{"formula": "HI adsorption complex on clean Cu(111)", "case": "molecular adsorbate, areal density 1.14 nm⁻²", "xc": "rev-vdW-DF2", "remark": "at best metastable, as a reacted form is lower in r2SCAN+rVV10", "shortest bond from adsorbate I to surface Cu [angstrom]": 2.79}